Computed values

compound & symmetry & case & theory & result \\
\hline
C18H12CuS12 & P-1 & +1.5% biaxial strain in the (010) plane, other dimensions held & HSE06+D3(BJ) & density of states N(E) averaged over approximately E$_F$ ± 0.4 eV 0.116 states/eV per atom; E(ε) − E(0) 1.109 meV per atom; mean biaxial stress (tension positive) 0.883 GPa \\
V$_4$CoNi$_3$Si$_4$ & Pmm2, #25 & pressure: 6 GPa & hybrid DFT (HSE06) & density of states N(E) averaged over approximately E$_F$ ± 0.4 eV 0.298 states/eV per atom \\
RbVS2O8 & C2/m & on the lattice of KVS2O8 & DFT-PBEsol & density of states N(E) averaged over approximately E$_F$ ± 0.4 eV 0.267 states/eV per atom; electron spin polarization in an energy window around E$_F$ 100 %; highest spin magnetic moment among all atomic sites 1.843 μB \\
Cr$_7$Te$_8$ & C2/m, #12 & - & DFT (r2SCAN) & density of states N(E) averaged over approximately E$_F$ ± 0.4 eV 0.371 states/eV per atom; electron spin polarization in an energy window around E$_F$ 72.04 %; highest spin magnetic moment among all atomic sites 3.757 μB \\
MoCoPt2 & Pmm2 & spins parallel & DFT-PBEsol & density of states N(E) averaged over approximately E$_F$ ± 0.4 eV 0.991 states/eV per atom; electron spin polarization in an energy window around E$_F$ -22.20 %; highest spin magnetic moment among all atomic sites 1.698 μB \\
ordered La$_3$Ga$_{0.75}$Al$_{0.25}$ & P4/mmm, #123 & - & hybrid DFT (HSE06) & density of states N(E) averaged over approximately E$_F$ ± 0.4 eV 0.962 states/eV per atom \\
ScMn$_3$Pd$_{12}$ & P4/mmm, #123 & - & DFT-PBEsol & density of states N(E) averaged over approximately E$_F$ ± 0.4 eV 0.914 states/eV per atom; electron spin polarization in an energy window around E$_F$ 9.47 %; highest spin magnetic moment among all atomic sites 3.824 μB \\
Cd1 Mg3 O6 W1 & #160 & - & MS-B86bl & density of states N(E) averaged over approximately E$_F$ ± 0.4 eV 0.406 states/eV per atom \\
HfTi7B4N4 & Cm & - & OFR2 & density of states N(E) averaged over approximately E$_F$ ± 0.4 eV 0.389 states/eV per atom \\
HfW$_2$AlC$_2$ & P6$_3$/mmc, #194 & - & TASK & density of states N(E) averaged over approximately E$_F$ ± 0.4 eV 0.415 states/eV per atom \\
Ga2SbAs & P-6m2 & - & BEEF-vdW & density of states N(E) averaged over approximately E$_F$ ± 0.4 eV 0.468 states/eV per atom \\
Ni$_4$Au$_3$ & I4/mmm, #139 & in the ferromagnetic phase & DFT-PBEsol & density of states N(E) averaged over approximately E$_F$ ± 0.4 eV 1.193 states/eV per atom; electron spin polarization in an energy window around E$_F$ -53.62 %; G$_H$ 43.42 GPa; Young's modulus (Voigt–Reuss–Hill average) 121.2 GPa; elastic stiffness c11 251.3 GPa; elastic stiffness c12 162.7 GPa \\